{"formula": "Ag3PbSeI3", "sg": "R3m", "xc": "DFT (r2SCAN)", "total magnetic moment per atom [μ_B/atom]": 0.00}
{"formula": "Pb2OF2", "sg": "P42/nmc", "xc": "r²SCAN+rVV10", "total magnetic moment per atom [μ_B/atom]": 0.00}
{"formula": "KNbMoO6", "sg": "R3m", "xc": "DFT (r2SCAN)", "total magnetic moment per atom [μ_B/atom]": 0.00}
{"formula": "WMn2P12", "sg": "C2/c", "xc": "DFT (r2SCAN)", "total magnetic moment per atom [μ_B/atom]": 0.00}
{"formula": "K2Cu2HfTe4", "sg": "C222", "xc": "r²SCAN+rVV10", "total magnetic moment per atom [μ_B/atom]": 0.00}
{"formula": "YCd3In4", "sg": "P4/mmm", "xc": "DFT-PBE", "total magnetic moment per atom [μ_B/atom]": 0.00}
{"formula": "AgCd4P3", "sg": "I-4m2", "xc": "DFT (r2SCAN)", "total magnetic moment per atom [μ_B/atom]": 0.00}
{"formula": "Ag2HgI4", "sg": "Pmn21", "xc": "DFT (r2SCAN)", "total magnetic moment per atom [μ_B/atom]": 0.00}